Computed values

Ba3FeTiN4 (space group No. 52) / r2SCAN meta-GGA (remark: the magnetic order is undecided) / magnetic moment per atom: 0.4 μB/atom
MgSO3·5H2O (space group P1) / r²SCAN+rVV10 / formation energy per atom: -1.3 eV/atom